Within r²SCAN, LiZnSiPN4 (I-4) is found to have a heat of formation of -0.96 eV per atom.
Within r2SCAN+U, Co8(IO3)(SO4)7F (Pm) is found to have a heat of formation of -1.46 eV per atom.
Within r2SCANh, CuGa14TaN16 (Pmm2) is found to have a heat of formation of -0.61 eV per atom.
Th3ZrO8 (R-3m) was studied in r²SCAN, where its heat of formation equals -4.03 eV per atom.